Simulation summary

| compound | symmetry | system | functional | remark | result |
|---|---|---|---|---|---|
| ordered Ga₀.₅In₀.₅N | P3m1 | - | SevenNet-0+D3(BJ) (machine-learned potential) | - | second-order elastic constant C44 54.90 GPa; ν (Hill average) 0.319; longitudinal sound velocity vl (polycrystalline) 6.035 km s⁻¹; transverse acoustic velocity vT in polycrystalline form 3.113 km s⁻¹; θD from the mean sound velocity 435.0 K |
| Au | Fm-3m | (001) surface, 22.4 Å film | r²SCAN | - | N(E) within ~0.2 eV of EF 0.255 states/eV per atom |
| ordered AlP₀.₂₅As₀.₇₅ | Cm | neutral antisite phosphorus on the arsenic sublattice (site 2 of 4), 32-atom supercell | HSE06@PBE | doubtful | calculated largest eigenvalue gap in the neighborhood of the Fermi level 2.009 eV |
| ordered Cd₀.₅Zn₀.₅GeO₃ | R3 | neutral antisite cadmium on the zinc sublattice, pure-element reservoirs, 40-atom supercell | LDA | doubtful: it includes the strain energy of another functional's geometry | formation enthalpy 0.37 eV |
| CdZnNBr | R3m | (11-20) surface, 6.9 Å film | SCAN | - | conduction band minimum below the vacuum level 4.69 eV |
| K₄ZnAs₂ | R3̄m | - | HSE06@PBE | - | calculated largest eigenvalue gap in the neighborhood of the Fermi level 1.300 eV; calculated energy gap between occupied and unoccupied states 1.300 eV |
| PtCoOSe(112̄0) | R3m | t_film = 7.7 Å | GGA-PBEsol | - | N(E) within ~0.2 eV of EF 0.725 states/eV per atom |
| BaNiS₂(100) | P4/nmm | t_film = 6.6 Å | GGA-PBEsol | - | N(E) within ~0.2 eV of EF 0.755 states/eV per atom |
| VS₂ (vanadium(IV) sulfide) | R3̄m | two-dimensional (2D) nanosheet, 2 layers thick | LDA | - | energy of cleavage 0.39 J m-2 |
| fcc nickel(001) | - | t_film = 10.6 Å | WC | doubtful | total magnetic moment per atom 0.66 μ_B/atom |
| Al2PAs | R3m | (11-20) surface, 17.9 Å film | HSE06 | - | conduction band minimum below the vacuum level 4.22 eV |
| wurtzite carborundum(101̄0) | - | 8.0 Å thick hydrogen-passivated film | optB88-vdW | - | conduction band minimum below the vacuum level 1.83 eV |